## N dangling bond (backed by two Si) with added F near the interface of nitrided SiO2 on Si0.75Ge0.25(110) strained to Si, 0.2 Å into the Si0.75Ge0.25 from interface 2
HSE06 results
remark: one site in one model; the defect moves or rebonds away from this site; the site was built around H, so may be tight; a lower structure may be missing; not checked against measurements
passivation energy ΔE_pass w.r.t. molecular F2 at EF − E_VBM = Eg/2 in Si0.75Ge0.25 (< 0 if exothermic): -0.25 eV
ΔEr of passivation by HF releasing 1/2 H2 (ΔEr < 0 exothermic), EF = midgap of Si0.75Ge0.25: 2.66 eV

## near-interface N vacancy with incorporated F in the Si3N4/Si(001) stack, 3.7 Å into the amorphous Si3N4 from interface 1
HSE06 results
remark: one site in one model; not checked against measurements
defect passivation energy with chemical potentials set by F2 molecules (Fermi energy at Si midgap, negative if exothermic): -4.34 eV
reaction energy for passivation by HF with release of 1/2 H2 (EF at Si mid-gap, negative = exothermic): -1.44 eV